Simulation summary

1. ZrTi2N in Cmmm: DFT (r2SCAN) electronic density of states near the Fermi level (within about 0.4 eV) 0.551 states/eV per atom
2. Sr2Zn4AlGe3 in P-4m2, neutral missing Zn atom (VZn) (site 3 of 3), 30 atoms per supercell: DFT (r2SCAN) (remark: doubtful) electronic density of states near the Fermi level (within about 0.4 eV) 0.254 states/eV per atom
3. L12 UPb3, substitutional Al on the Pb site (AlPb), 1 in every 24 substituted: DFT (LDA) (remark: not the ground state) electronic density of states near the Fermi level (within about 0.4 eV) 2.050 states/eV per atom, degree of spin polarisation around EF 61.62 %, net spin magnetization integrated over the cell 18.75 μB, highest spin magnetic moment among all atomic sites 2.180 μB
4. Zr6CoGa2 in P-62m, Ta substituting for Zr (14-fold site), 8.33% Ta: HSEsol electronic density of states near the Fermi level (within about 0.4 eV) 0.750 states/eV per atom
5. AlW4 in I4/m: DFT (r2SCAN) electronic density of states near the Fermi level (within about 0.4 eV) 0.446 states/eV per atom
6. NbTi3O8 in Cm, F substituting for O (site 3 of 8), 1 in 24: GFN1-xTB (tight binding) electronic density of states near the Fermi level (within about 0.4 eV) 0.472 states/eV per atom
7. Ru5Ni3 in P-6m2, substitutional Ag on the Ru site (AgRu) (site 2 of 3), x_Ag = 20%: optB86b-vdW electronic density of states near the Fermi level (within about 0.4 eV) 1.273 states/eV per atom
8. SrNiAl2 in R-3m: r²SCAN+SOC electronic density of states near the Fermi level (within about 0.4 eV) 0.639 states/eV per atom